Within PBEsol on HSE06 geometries, Ca on Al's site next to interstitial H in alpha-Al2O3 [R-3c] (charge +1, spin 1/2, about C1 symmetry, nucleus: Al with 6 O at 1.79 to 2.24 Å, 2.24 Å from the atom with the most spin) (remark: the isotropic part lacks core polarization) is found to have an isotropic ²⁷Al HFCC of -13.4 MHz and a ²⁷Al anisotropic hyperfine constant b (A∥ = a + 2b) of -0.02 MHz.